DFT results

| crystal | symmetry | case | theory | remark | result |
|---|---|---|---|---|---|
| MoReS$_4$ | Pm | free-standing 2D crystal, 4 layers | r²SCAN+D3(BJ)-ATM | - | cleaving energy 0.34 J/m^2 |
| NbMo$_3$CN$_3$ | P3m1 | neutral Nb$_\text{Mo}$ (site 1 of 3), 32-atom cell | LDA | doubtful: the average over energy may be far from the value at the Fermi level itself, and can even change the other way | N(E) within ~0.4 eV of E$_F$ 0.348 states/eV per atom |
| In$_2$GaAsSb$_2$ (010) | Imm2 | 20.2 Å film | PBE | - | work function Φ 4.49 eV |
| W2Mo | I4/mmm | - | LDA | - | N(E) within ~0.2 eV of E$_F$ 0.534 states/eV per atom; mean Fermi speed 7.182 10⁵ m/s |
| Hf$_2$TiCN$_2$ (110) | I4/mmm | 8.9 Å film | r²SCAN+SOC | - | work function Φ 2.57 eV |
| InScO$_3$ | R3c | - | PBE | - | cell volume per atom 12.5 Å³ per atom |
| ordered Zr$_{0.5}$Ti$_{0.5}$Si$_2$ (010) | Amm2 | 7.2 Å film | PET-OMAD-S (machine-learned potential) | - | surface energy 1.99 J/m^2 |
| InGa2Al3N6 | P31m | - | r²SCAN+D3(BJ) | - | cell volume per atom 11.4 Å³ per atom |
| ordered In$_{0.5}$Ga$_{0.5}$As (11$\bar{2}$0) | P3m1 | 6.3 Å film | PET-OMat-S (machine-learned potential) | - | surface energy 0.43 J/m^2 |
| HfMoSi (010) | Pnma | 3.5 Å film | PET-OMat-S (machine-learned potential) | - | surface energy 2.39 J/m^2 |
| ordered KBr$_{0.75}$Cl$_{0.25}$ | Im$\bar{3}$m | - | PBEsol | - | mean electronic dielectric constant ε$_∞$ 2.909; long-wavelength index of refraction (isotropic average) 1.706; optical anisotropy Δn (n$_e$ − n$_o$) 0.000 |
| BiSbTe3 | P2/m | sheet, 2 layers | PBE+D3(BJ) | - | computed E$_{gap}$ 0.45 eV |
| CrTaO$_4$ | I4$_1$md | - | r2SCAN | - | maximum site-projected spin moment 2.418 Bohr magnetons |
| Ca$_2$AsCl | P3m1 | - | r2SCAN | - | computed largest gap near E$_F$ 2.122 eV; computed HOMO-LUMO gap 2.122 eV |
| GaAlInN$_3$ | P3m1 | neutral Al$_\text{Ga}$, 24-atom cell, from the pure elements | PBEsol | - | energy of formation -2.18 eV |
| ordered InP$_{0.5}$Sb$_{0.5}$ | R$\bar{3}$m | Sn$_\text{Sb}$, 14.3% Sn | PBE | - | N(E) within ~0.4 eV of E$_F$ 0.463 states/eV per atom |
| alpha-Sn | Fd$\bar{3}$m | - | PBEsol | - | N(E) within ~0.4 eV of E$_F$ 0.088 states/eV per atom; max. Γ phonon freq. (computed cell) 182.6 cm⁻¹ |
| ordered In$_{0.75}$Ga$_{0.25}$Te$_{0.5}$Se$_{0.5}$ (100) | C2 | 8.2 Å film | PBEsol | doubtful: the cells may differ in a second way, such as a distortion that only some of them made, so their differences needn't come from the stated change | E$_{vac}$ − E$_{VBM}$ 4.87 eV |
| NiCoSi$_4$ | R$\bar{3}$m | neutral V$_\text{Co}$, 24-atom cell, from the pure elements | PBE | - | energy of formation 2.93 eV |
| CuPt-ordered In$_{0.5}$Al$_{0.5}$P | - | - | MACE-MPA-0+D3(BJ) (machine-learned potential) | - | ΔE$_f$ -0.35 eV atom⁻¹ |
| Be$_2$Mn (10$\bar{1}$0) | P6$_3$/mmc | 3.6 Å film | PBEsol | - | work function Φ 4.81 eV |
| w-BN (11$\bar{2}$0) | - | 6.4 Å film | PBE | - | E$_{vac}$ − E$_{VBM}$ 6.48 eV |
| MnCoBiSb$_3$ | Pm | - | PBE | - | cell volume per atom 22.1 Å³ per atom |
| ordered Hf$_{0.5}$Zr$_{0.5}$O$_2$ | Pmmn | - | PBEsol | - | cell volume per atom 11.0 Å³ per atom |
| HfTiN | Pmn2$_1$ | - | PET-MAD-S 1.6 (machine-learned potential) | - | cell volume per atom 13.8 Å³ per atom |
| LiTaO$_3$ | Cmcm | F$_\text{O}$ (next to 2 Li and 1 Ta), 8.33% F | PBE | - | maximum site-projected spin moment 0.205 Bohr magnetons |
| Zn8S7Se | Pm | Al substituting for Zn (site 2 of 8), 6.25% Al | PBE | - | length of lattice vector a 6.737 Å; unit cell dimension b 3.892 Å; lattice parameter c 12.71 Å; mean dopant–neighbour distance over the 4 closest atoms 2.317 Å; change in average atomic volume 1.425 % |
| fluorite-type Al$_2$Cu (110) | - | 4.1 Å film | LDA | doubtful: it includes the strain energy of another functional's geometry | surface energy 1.46 J/m^2 |
| ordered MoS$_{0.25}$Se$_{1.75}$ | P3m1 | P$_\text{Se}$ (site 3 of 7), 1 in 21 | PBE+D3(BJ) | doubtful | total spin magnetic moment of the cell 0.114 Bohr magnetons; maximum site-projected spin moment 0.019 Bohr magnetons |
| Hf2Sn2S7Te | Cm | Sb substituting for Hf, 1 in 4 | PET-MAD-S 1.6 (machine-learned potential) | - | ΔE$_{sub}$ 4.49 eV |
| NiAl$_3$ (11$\bar{2}$0) | R$\bar{3}$m | 4.2 Å film | PBEsol | - | work function Φ 4.45 eV |
| In$_7$P$_2$As$_5$ | R3m | neutral V$_\text{In}$ (site 2 of 7), 42-atom cell, from the pure elements | MACE-MPA-0 (machine-learned potential) | - | energy of formation 2.56 eV |